Calculated properties

| compound | space group | theory | result | experiment |
|---|---|---|---|---|
| Ni₂MnFe₃(PO₄)₆ | R3, No. 146 | r²SCAN+U | shear modulus 56.9 GPa; Young's modulus 150 GPa; negative ratio of transverse to axial strain 0.31; density 3.57 g/cm³; bulk modulus −V(∂P/∂V) 133 GPa; A^U 0.16 | - |
| V₃Fe₅ | Im3̄m, No. 229 | r²SCAN | mean atoms-in-molecules (AIM) basin volume for V 10.4 Å3; mean atoms-in-molecules (AIM) basin volume for Fe 13.3 Å3 | - |
| Rb₄NpPu₃O₁₂ | Immm, No. 71 | r²SCAN shifted to the HSE06 gap | calculated onset energy in excess of the band gap Eg 0.26 eV; threshold energy for direct absorption of 10 per micrometer 2.78 eV; direct absorption coefficient at 589 nm 0.00 per μm; ideal solar cell efficiency η (thickness L = 0.5 μm, direct absorption) 8.1 % | - |
| β-zirconium(IV) fluoride | - | HSE06 | calculated direct band gap 7.16 eV; calculated energy gap including spin-orbit interaction 7.05 eV | - |
| plutonium disulfide (PuS₂) | P4/nmm, No. 129 | r²SCAN | hyperbolic bandwidth 0.51 eV; interband ε2 averaged over 800–2500 nm 12 | - |
| KCa(NH₂)₃ | P2₁/c, No. 14 | r²SCAN | shear modulus 10.5 GPa; Young's modulus 26.4 GPa; negative ratio of transverse to axial strain 0.26; density 1.75 g/cm³; bulk modulus −V(∂P/∂V) 15.4 GPa; A^U 1.4 | density = 1.7 g/cm³ (single crystal, measured density) |
| Sc₉MgZr₂ | P4/mmm, No. 123 | r²SCAN | E_f 0.05 eV atom⁻¹ | - |
| MoSeS₃Cl | P1̄, No. 2 | r²SCAN+rVV10 shifted to the HSE06 gap | long-wavelength refractive index 2.80; high-frequency relative permittivity 7.82; refractive index at a wavelength of 589 nm 3.11; long-wavelength Δn 0.401; birefringence at 589 nm 0.595; threshold energy for direct absorption of 1 per micrometer 2.50 eV | - |